- cubic GaPd7 [Fm-3m], on the lattice of Pd7Sn: r²SCAN nearest-neighbor distance averaged over all atoms 2.796 Å, average nearest-neighbor distance at the 12-coordinate Ga site 2.796 Å
- orthorhombic Ag2V [Cmcm]: r²SCAN (remark: not the ground state) calculated bandgap 0.00 eV
- tetragonal KC2S2 [I4/mmm]: HSE calculated bandgap 2.30 eV
- β′-molybdenum(VI) oxide, +4.5% shear strain between [010] and [001]: GGA-PBEsol calculated bandgap 1.40 eV [expt.: unstrained MoO3 (Pnma): optical gap = 3.05 eV (approximate)]
- CdMnSn [P4/nmm]: optB86b-vdW (remark: not the ground state; doubtful: it includes the strain energy of another functional's geometry) formation energy from the elements 0.15 eV/atom
- tetragonal Ga2AlGe [P4/mmm]: PET-OMat-S (machine-learned potential) C44 9.71 GPa, Poisson's ratio (Hill) 0.393, polycrystalline longitudinal sound velocity 3.876 km s⁻¹, transverse wave speed c_T in a polycrystalline solid 1.625 km s⁻¹, θ_D^el 206.7 K
- tetragonal SnSrK2Te4 [I-42m], +1.5% uniaxial strain along [100]: HISS+SOC calculated E_g (direct) 1.920 eV
- monoclinic Ga2InAs2Sb [Cm]: AM05 (remark: doubtful: it includes the strain energy of another functional's geometry) formation energy from the elements -0.17 eV/atom
- tetragonal NiCoLaB2 [I-4m2]: GGA-PBEsol density of electronic states g(E) within roughly 0.2 eV on either side of the Fermi level 0.443 states/eV per atom, VRH shear modulus G 84.47 GPa, E_Hill 212.0 GPa, C11 263.3 GPa, C12 102.9 GPa, C13 97.19 GPa
- anti-Ruddlesden-Popper Ca4Sb2O [I4/mmm]: r²SCAN calculated bandgap 1.27 eV
- rhombohedral CsSbTe2 [R3m]: GGA-PBEsol formation energy from the elements -0.51 eV/atom
- orthorhombic HgZnCaF6 [Imm2]: GGA-PBEsol (remark: without LO-TO splitting) highest phonon wavenumber at q = 0 (without LO–TO splitting) 399 cm^-1